CaRuRhC2 (space group I-4m2) | DFT-LDA | DOS near E$_{F}$ (about ±0.2 eV) 0.352 states/eV per atom
Sc2ZrN2 (space group R-3m) | DFT (PBEsol) | DOS near E$_{F}$ (about ±0.2 eV) 0.448 states/eV per atom | G$_{VRH}$ 48.04 GPa | aggregate Young's modulus Y (VRH) 129.2 GPa | C11 321.8 GPa | C12 77.45 GPa | C13 53.08 GPa
MnNi5 (space group Cmmm), (010) surface, 15.7 Å film | DFT (PBEsol) | DOS near E$_{F}$ (about ±0.2 eV) 1.438 states/eV per atom | electron spin polarization in an energy window around E$_{F}$ -11.10 % | largest local spin magnetic moment μ$_{spin}$ 3.037 μB
SrPdAuAs2, (100) film, about 9 Å thick (on the ordered crystal's own axes), with Ag for the outermost Au | HSE06 hybrid DFT | DOS near E$_{F}$ (about ±0.2 eV) 0.312 states/eV per atom
Ir$_{8}$In (space group I4/mmm, #139) | DFT (PBEsol) | DOS near E$_{F}$ (about ±0.2 eV) 1.157 states/eV per atom | G$_{VRH}$ 159.3 GPa | aggregate Young's modulus Y (VRH) 410.4 GPa | C11 529.2 GPa | C12 210.5 GPa | C13 223.9 GPa
Y$_{6}$Bi$_{5}$Te (space group C2/m, #12), (010) face, film 6.6 angstroms in thickness | DFT-LDA | DOS near E$_{F}$ (about ±0.2 eV) 0.594 states/eV per atom
Mo$_{2}$Pd$_{3}$ (space group I4/mmm, #139), (110) face, film 5.8 angstroms in thickness | r2SCAN meta-GGA | DOS near E$_{F}$ (about ±0.2 eV) 0.991 states/eV per atom
Pt$_{3}$Ag$_{2}$ (space group P$\bar{3}$m1, #164), (10$\bar{1}$0) face, film 9.5 angstroms in thickness | DFT (PBEsol) | DOS near E$_{F}$ (about ±0.2 eV) 0.854 states/eV per atom
Ba$_{3}$Ca (space group P$\bar{6}$m2, #187) | HSE06 hybrid DFT | DOS near E$_{F}$ (about ±0.2 eV) 1.168 states/eV per atom | ⟨v$_{F}$⟩ 2.488 10⁵ m/s
MoPt5 (space group Cmmm), (010) surface, 5.9 Å film | r2SCAN meta-GGA | DOS near E$_{F}$ (about ±0.2 eV) 1.359 states/eV per atom
NbRhPt$_{3}$ (space group Cmcm, #63), (001) face, film 5.8 angstroms in thickness | r2SCAN meta-GGA | DOS near E$_{F}$ (about ±0.2 eV) 0.837 states/eV per atom
SnGe3 (space group R3m) | r2SCAN meta-GGA | DOS near E$_{F}$ (about ±0.2 eV) 0.038 states/eV per atom
Fr$_{2}$NbBr$_{6}$ (space group Fm$\bar{3}$m, #225), (110) face, film 15.2 angstroms in thickness | r2SCAN meta-GGA | DOS near E$_{F}$ (about ±0.2 eV) 1.405 states/eV per atom
HfZrMoZn (space group P4mm, #99) | HSE12+SOC | DOS near E$_{F}$ (about ±0.2 eV) 0.686 states/eV per atom | ⟨v$_{F}$⟩ 4.664 10⁵ m/s
BaPd$_{2}$SnSb (space group P2$_{1}$/m, #11), (010) face, film 9.3 angstroms in thickness | HISS (remark: doubtful) | DOS near E$_{F}$ (about ±0.2 eV) 0.534 states/eV per atom
HfTa$_{4}$C$_{5}$ (space group I4/m, #87), (001) face, film 8.9 angstroms in thickness | r2SCAN meta-GGA (remark: doubtful) | DOS near E$_{F}$ (about ±0.2 eV) 0.282 states/eV per atom
Au3Cu2Zn3 (space group P-62m) | vdW-DF3-opt1 | DOS near E$_{F}$ (about ±0.2 eV) 0.276 states/eV per atom
Ti$_{2}$MnFe (space group Fm$\bar{3}$m, #225), (110) face, film 4.1 angstroms in thickness | DFT (PBEsol) | DOS near E$_{F}$ (about ±0.2 eV) 1.292 states/eV per atom | electron spin polarization in an energy window around E$_{F}$ -36.20 % | largest local spin magnetic moment μ$_{spin}$ 2.091 μB
TiPo (space group P6$_{3}$/mmc, #194), (10$\bar{1}$0) face, film 12.9 angstroms in thickness | r2SCAN+SOC | DOS near E$_{F}$ (about ±0.2 eV) 0.883 states/eV per atom
ScCo$_{2}$ZnGe$_{2}$ (space group P$\bar{3}$m1, #164), (11$\bar{2}$0) face, film 4.0 angstroms in thickness | DFT (PBEsol) | DOS near E$_{F}$ (about ±0.2 eV) 0.810 states/eV per atom
Hf$_{2}$ZrTiTe$_{8}$ (space group C2/m, #12), isolated sheet, number of layers: 1 | r2SCAN+D3(BJ) | DOS near E$_{F}$ (about ±0.2 eV) 0.274 states/eV per atom
RuPtNi$_{2}$Al$_{4}$ (space group P4mm, #99), (110) face, film 10.6 angstroms in thickness | DFT (PBEsol) | DOS near E$_{F}$ (about ±0.2 eV) 0.452 states/eV per atom
LaRhGe (space group C2/m, #12), (001) face, film 10.4 angstroms in thickness | r2SCAN+SOC | DOS near E$_{F}$ (about ±0.2 eV) 0.529 states/eV per atom
La$_{2}$PdAl$_{6}$, (10$\bar{1}$0) slab, ~10 Å thick, indexed on the ordered crystal's axes, outermost Al replaced by Zn | optB88-vdW | DOS near E$_{F}$ (about ±0.2 eV) 0.582 states/eV per atom
ZrPd$_{2}$In, (110) slab, ≈7 Å thick, In → Ga substitution at the outermost In sites | DFT (PBEsol) (remark: doubtful) | DOS near E$_{F}$ (about ±0.2 eV) 0.677 states/eV per atom
RhSn (space group P6$_{3}$/mmc, #194), (11$\bar{2}$0) face, film 7.8 angstroms in thickness | MS-B86bl | DOS near E$_{F}$ (about ±0.2 eV) 0.377 states/eV per atom
AgAuTe (space group C2/m, #12), (001) face, film 16.7 angstroms in thickness | r2SCAN meta-GGA | DOS near E$_{F}$ (about ±0.2 eV) 0.132 states/eV per atom
BiMnSe$_{3}$ (space group P2$_{1}$/m, #11) | r2SCAN meta-GGA | DOS near E$_{F}$ (about ±0.2 eV) 0.384 states/eV per atom | electron spin polarization in an energy window around E$_{F}$ 31.74 % | largest local spin magnetic moment μ$_{spin}$ 3.609 μB
NbRu$_{3}$Ge$_{2}$ (space group P4/mmm, #123), (101) face, film 8.6 angstroms in thickness | mBEEF | DOS near E$_{F}$ (about ±0.2 eV) 0.542 states/eV per atom
BaCd (space group Pm-3m), (110) surface, 8.8 Å film | TASK | DOS near E$_{F}$ (about ±0.2 eV) 0.851 states/eV per atom
Cu$_{8}$Al$_{3}$ (space group C2/m, #12), (100) face, film 8.0 angstroms in thickness | DFT (PBEsol) (remark: doubtful) | DOS near E$_{F}$ (about ±0.2 eV) 0.361 states/eV per atom
MoSn$_{5}$ (space group I4/mcm, #140), (100) face, film 3.6 angstroms in thickness | HSEsol | DOS near E$_{F}$ (about ±0.2 eV) 0.645 states/eV per atom